pristine Al(111), O atom (in C6MoO5; bonded to C; one of 5 alike) of reacted Mo(CO)6 (split into C6MoO5 (on Al) and O (on Al)), at a coverage of 0.91/nm² | RPBE ΔSCF on r2SCAN+rVV10 geometries (remark: not checked against measurements; other products may be lower) | core-level O 1s binding-energy shift (relative to O bonded to C in gaseous hexacarbonylmolybdenum, after adding the adsorbate-free surface's work function): -2.90 eV
β-Ga2O3(010) slab with a fluorinated surface holding 11.6 F per nm², ligand transfer F* + Ga(NMe2)3 → NMe2* + GaF(NMe2)2, which hands NMe2 to a top Ga atom (originally bonded to 3 F and 2 O), 1.37 nm^2 surface supercell | HSE06-D3(BJ)//r2SCAN+rVV10 (remark: not checked against measurements; the surface is metastable, as it has a lower form) | adsorption energy before reaction (negative if bound): -3.70 eV | reaction energy (from the separated reactants to the separated products): -1.25 eV | reaction energy (from the separated reactants to the adsorbed products, before desorption): -3.58 eV | desorption energy of the gaseous product: 2.33 eV
interstitial H in the near-interface region of the HfO2/In-terminated InP(001) system, 6.2 Å into the InP from interface 2, the lower cation-terminated (001) face of InP against HfO2, bonded to 1 P at charge +1, bonded to 1 In at charge -1 | HISS (remark: one site in one model; its depth differs with its charge; the same calculation in HSE06 missed its lab check) | effective correlation energy U (charge 0): -0.84 eV
hydroxylated monoclinic HfO2(-111), with 2.3 terminal OH and 2.3 bridging OH per nm², reaction O-H* + GaCl3 → O-GaCl2* + HCl (first ligand exchange), 1.31 nm² cell | HSE06-D3(BJ)//r2SCAN+rVV10 (remark: not checked against measurements) | adsorption energy before reaction (negative if bound): -2.81 eV | reaction energy (from the separated reactants to the separated products): -1.41 eV | reaction energy (from the separated reactants to the adsorbed products, before desorption): -2.00 eV | desorption energy of the gaseous product: 0.59 eV
Ti2AlN (space group P63/mmc), interstitial F, under 1 bar each of HF and H2, if no compound forms | r2SCAN (remark: not checked against measurements) | log10 of the solubility in F atoms per host atom (100 °C): -6.1 | log10 of the solubility in F atoms per host atom (400 °C): -5.6 | log10 of the solubility in F atoms per host atom (800 °C): -5.2
the reaction HCHO* → HCO* + H* on Ru(0001) precovered with 5.9 C2H5 per nm², 1.02 nm² cell | harmonic transition-state theory on RPBE//rev-vdW-DF2 (remark: the reactant is unbound in this method, so this means little) | log10 of the forward rate constant in s⁻¹ (200 °C): 11.5 | log10 of the forward rate constant in s⁻¹ (300 °C): 11.9 | log10 of the forward rate constant in s⁻¹ (400 °C): 12.1
amorphous In-Ga-Zn oxide (In:Ga:Zn = 1:3:2), O atom (bonded to 1 In, 1 Ga and 2 Zn; 3.62 Å from the defect) at interstitial H (charge -1; as H on metal; nearest metals Ga at 1.6 Å, Zn at 1.8 Å, Ga at 3.1 Å, In at 3.2 Å and Ga at 3.3 Å) | r2SCAN (remark: such values missed their lab check; a learned potential made the glass; usually not the lowest form at this charge) | quadrupole coupling C_Q of ¹⁷O: 2.49 MHz | field-gradient asymmetry η: 0.50
gaseous SiHMe(OEt), name: ethoxohydrido(methyl)silicon | G0W0@ωB97X-D3(BJ)//ωB97X-D3(BJ) (remark: not checked against measurements) | binding energy of occupied level 19 (counted from the highest, with levels of like energy grouped): 31.0 eV
B4 ZnO, point defect Ag_Zn, ground-state configuration in each charge state | HSE06 (remark: not checked against measurements) | transition level above valence band (0/-1): 1.16 eV | pressure coefficient of the transition level's height above the valence band (0/-1): 3 meV/GPa | pressure coefficient of the transition level's depth below the conduction band (0/-1): 13 meV/GPa [lab value: ZnO (P63mc): defect level above the valence band = 200 meV, or 0.2 eV (for Ag, acceptor, approximate)]
C-type Sc2O3, scandium-vacancy-assisted migration of scandium-site calcium, path: the lowest for long-range travel, charge -4 | HSE06 (remark: the pair may not be bound; not checked against measurements) | migration barrier: 2.53 eV
initially bare rutile GeO2(110), after adsorbing 2.8 HBr per nm², 1.07 nm² cell | r2SCAN+rVV10 (remark: from a provisional projection; sensitive to the slab's thickness) | mean ICOHP of the intact back bonds to O before the modification (surface Ge bonded to 1 Br of the added atoms): -6.25 eV | mean ICOHP of the intact back bonds to O after the modification (surface Ge bonded to 1 Br of the added atoms): -5.24 eV
wurtzite BeO (space group P63mc), F on O's site next to Li on Be's site, charge 0, atom: F with 3 Be at 1.74 to 1.78 Å and 1 Li at 1.85 Å, part of the defect | HSE06 ΔSCF on r2SCAN geometries (remark: such values missed their lab check, which had only other elements) | core-level F 1s binding-energy shift (relative to F on O's site at charge +1): -0.60 eV
amorphous phase of In-Ga-Zn-O with 2:1:1 cation stoichiometry, O atom (bonded to 1 Ga and 2 Zn; to 2 Ga and 2 Zn without the defect; 2.74 Å from the defect) at an O vacancy holding one H (charge -1; as H on metal; the missing O was bonded to 1 In, 2 Ga and 1 Zn; nearest metals Ga at 1.6 Å, Ga at 1.6 Å, Zn at 2.1 Å, In at 2.1 Å and In at 3.7 Å) | r2SCAN (remark: such values missed their lab check; a learned potential made the glass; it may ionize in a larger cell; metals trap two of the electrons, and in HSE06 such forms are almost never as stable as charge +1) | quadrupole coupling C_Q of ¹⁷O: -4.15 MHz | field-gradient asymmetry η: 0.71
silanol-terminated SiO2(101) in the α-cristobalite structure, α_OH = 4.9 OH/nm² (single silanols only), reaction O-Cu(dmap)* + H2 → O-CuH* + Hdmap (co-reactant's ligand exchange; following O-H* + Cu(dmap)2 → O-Cu(dmap)* + Hdmap; the grafted Cu is bonded to one O and one OH of the surface; dmap = 1-dimethylamino-2-propoxo), periodic surface cell, 1.63 nm² | r2SCAN+rVV10 (remark: the reference surface relaxed to a lower form) | zero-point correction to the activation barrier (from the adsorbed state): 0.01 eV | zero-point correction to the transition-state energy (relative to the separated reactants): 0.07 eV | zero-point correction to the adsorption energy before reaction: 0.06 eV | zero-point correction to the reaction energy (from the separated reactants to the separated products): 0.15 eV
alpha-Al2O3 (space group R-3c), C on Al's site next to Mg on Al's site, charge -1, spin 1/2, about C1 symmetry, nucleus: Al with 6 O at 1.83 to 2.08 Å, 3.14 Å from the atom with the most spin | PBEsol on HSE06 geometries | quadrupole coupling eQVzz/h of ²⁷Al: 4.34 MHz | net spin on the atom (in its Voronoi cell): 0.007 electrons
single interstitial Ti atom in a-HfO2, average of the lowest-energy sites of the cells | HSE06 on r2SCAN geometries (remark: not checked against measurements; a learned potential made the glass; an electronic state is unsure; charge or spin leaves the guest in some cells; this method may prefer other sites) | transition level above valence band (+2/+1): 3.97 eV
a-In-Ga-O (cation ratio In:Ga = 1:1), O atom (bonded to 2 In and 1 Ga; 3.79 Å from the defect) at an O vacancy with one H 2.1 Å away (charge -1; as H on metal; the missing O was bonded to 1 In and 2 Ga; the metals nearest to the vacant site are Ga at 1.4 Å, In at 1.7 Å, Ga at 2.5 Å, Ga at 3.4 Å and Ga at 3.4 Å) | r2SCAN (remark: such values missed their lab check; a learned potential made the glass; the structure isn't a minimum in HSE06; metals trap two of the electrons, and in HSE06 such forms are almost never as stable as charge +1) | quadrupole coupling C_Q of ¹⁷O: 4.88 MHz | field-gradient asymmetry η: 0.40
InGaZnO4 in a low-density amorphous state at 5.53 g/cm³, O atom (neighbours Ga at 1.98 Å (which has 5 O), In at 2.08 Å (5 O), In at 2.24 Å (6 O), Zn at 2.30 Å (5 O)), no defects, quench #7, broadening = 1 eV, energy calibrated to expt. ZnO peak | r2SCAN with a full core hole (remark: not checked against measurements; a learned potential made the glass) | peak cross-section of the O K-edge absorption (the only peak): 1.30 Mb
C on Si's site near the interface of SiO2 on 4H-SiC(11-20), 2.1 Å into the amorphous SiO2 from interface 2, at a site bonded to 4 O, Fermi level at the VBM of 4H-SiC, against graphite and Si | r2SCAN (remark: one site in one model; includes a wider rearrangement of the stack; its rebonding leaves an atom further out short of a bond; involves a charge that breaks a bond of the interface's own; not converged with the cell's size; its depth differs with its charge; not checked against measurements) | formation energy (charge -2): 10.28 eV
reaction Hf(N(CH3)2)4* + H* → Hf(N(CH3)2)3* + HN(CH3)2* on Si-terminated HfSi(210) (axes b < c < a) | r2SCAN+rVV10//rev-vdW-DF2 (remark: this method puts whole depositions too far uphill) | reaction energy (each species adsorbed separately): -0.91 eV
HfZrO4 (space group Pc), F on O's site next to Sr on Hf's site, polar orthorhombic phase, Hf and Zr in alternate (001) planes, charge 0, spin 1/2, on the O site with 2 Hf and 1 Zr at a mean 2.11 Å, about C1 symmetry, nucleus: F with 1 Zr at 2.15 Å, 1 Hf at 2.17 Å, 1 Sr at 2.25 Å and 1 O at 2.35 Å, part of the defect, 5.23 Å from the atom with the most spin | r2SCAN on HSE06 geometries (remark: this charge is never the stable one; the defect's images may have set the spin's place) | net spin on the atom (in its Voronoi cell): 0.001 electrons
4H-SiC, point defect Ca_C, 4H structure, off-center Ca_C(h) with charge +2 at 1 × 10²⁰ cm⁻³, phonon scattering by carriers excluded, direction-averaged | HSE06 (partly with r2SCAN force constants) + T-matrix and Boltzmann transport (remark: the same calculation in r2SCAN missed its lab check on dopants that give free carriers; the defect's scattering is probably a little low; may not be converged in the phonon mesh; rough, as its electronic state depends on the k-points) | reduction of the lattice thermal conductivity at 300 K: 69 % | added thermal resistivity at 300 K: 4.6 m K/kW
Ta(CH2)(CH3)2Cl2–H bond-breaking step Ta(CH3)3Cl2* → Ta(CH2)(CH3)2Cl2* + H* on Al-terminated Al3Ta(110) with 7.2 CH3 nm⁻² preadsorbed, cell cross-section 1.4 nm^2 | RPBE//rev-vdW-DF2 (remark: the layer has a lower arrangement that the search missed; a lower path may have been missed; the reactant is unbound in this method, so this means little) | activation barrier from the adsorbed reactant: 2.82 eV
F-covered GaN(0001) having three F atoms for each four uppermost Ga, at an adsorbed HF coverage of 1.0 nm⁻², 1.05 nm^2 surface supercell | HSE06//r2SCAN+rVV10 (remark: the polar slab has an unscreened field) | highest occupied level of the slab's upper half (relative to vacuum): -8.32 eV | lowest unoccupied level of the slab's upper half (relative to vacuum): -4.32 eV